DFT results

rhombohedral InBAsBi in R3m by PET-OMat-S (machine-learned potential) (remark: doubtful: it includes the strain energy of another functional's geometry) → formation energy 0.2 eV/atom